crystal & symmetry & case & functional & remark & average electron effective mass [m0] \\
\hline
tetragonal LaAlO3 & I4/mcm & - & MS2 & - & 0.54 \\
Sr3SiSe & P3m1 & at 1 GPa & GLLB-SC & - & 0.49 \\
cubic ZrSiO4 & F-43m & - & GLLB-SC & - & 0.71 \\
KScBr4 & Cmmm & - & r2SCAN & doubtful & 1.87 \\
monoclinic Tl2CO3 & C2/m & - & AM05 & - & 0.50 \\
tetragonal MgPbO2 & P4mm & - & vdW-DF-cx & doubtful: it relaxed to a cell whose proportions differ from the given one's by over 8% & 0.52 \\
hexagonal Cs2TiGe3O9 & P63/m & biaxially strained by -0.75% in the (0001) plane & PBE & - & 0.90 \\
monoclinic ordered Hf0.25Zr0.5Ti0.25O2 & Cm & at 12 gigapascals & GLLB-SC & - & 1.26 \\